Relaxed structures from a DFT study of these cases:
- a layer of atomic H on the ferromagnetic Ni(111) surface; 14.7 H atoms/nm²
- subsurface interstitial H under the ferromagnetic Ni(111) surface
- inward diffusion of H at the ferromagnetic Ni(111) surface
- outward diffusion of H at the ferromagnetic Ni(111) surface
- the transition state for diffusion of H into the ferromagnetic Ni(111) surface

They can include metastable forms, forms that only their symmetry keeps from distorting, and reference structures, such as a clean host or a free molecule. Many lattices were held, and may come from another functional. Learned potentials proposed many of the starting structures, and made any amorphous part.

A slab (7 H and 54 Ni atoms, net moment 26.6 μB), relaxed in rev-vdW-DF2 with the first 18 atoms held:
61
Lattice="7.4071 0 0 -3.7035 6.4147 0 0 0 23.6" pbc="T T F"
Ni 0 1.425 5.5
Ni 2.469 1.425 5.5
Ni 4.938 1.425 5.5
Ni -1.234 3.564 5.5
Ni 1.234 3.564 5.5
Ni 3.703 3.564 5.5
Ni -2.469 5.702 5.5
Ni 0 5.702 5.5
Ni 2.469 5.702 5.5
Ni 1.234 0.713 7.516
Ni 3.704 0.713 7.516
Ni 6.172 0.713 7.516
Ni 0 2.851 7.516
Ni 2.469 2.851 7.516
Ni 4.938 2.851 7.516
Ni -1.234 4.989 7.516
Ni 1.234 4.989 7.516
Ni 3.704 4.989 7.516
Ni 2.469 0 9.53
Ni 1.234 2.138 9.533
Ni 3.704 2.138 9.532
Ni 6.172 2.137 9.531
Ni -2.469 4.277 9.529
Ni 0 4.277 9.529
Ni 2.469 4.279 9.533
Ni 1.236 6.414 9.532
Ni 3.702 6.414 9.532
Ni -0.001 1.425 11.548
Ni 2.469 1.425 11.542
Ni 4.938 1.425 11.548
Ni -1.235 3.56 11.538
Ni 1.232 3.563 11.544
Ni 3.706 3.563 11.543
Ni -2.469 5.701 11.545
Ni 0 5.701 11.545
Ni 2.469 5.702 11.558
Ni 2.469 2.879 13.546
Ni -1.235 4.978 13.546
Ni 1.211 0.698 13.559
Ni 3.726 0.698 13.559
Ni 6.172 0.71 13.578
Ni -0.009 2.852 13.56
Ni 4.946 2.852 13.56
Ni 1.235 4.995 13.57
Ni 3.702 4.994 13.57
H 2.469 1.395 14.67
Ni -1.235 2.165 15.599
Ni 1.224 2.18 15.625
Ni 3.714 2.181 15.625
Ni -0.006 4.267 15.561
Ni 2.468 4.282 15.608
Ni 4.943 4.267 15.561
Ni -1.235 6.363 15.636
Ni 0 0.002 15.663
Ni 4.936 0.002 15.664
H 0.008 1.485 16.512
H 4.929 1.485 16.512
H 2.468 2.885 16.549
H -2.474 5.669 16.516
H 0.003 5.669 16.516
H 2.468 5.68 16.525
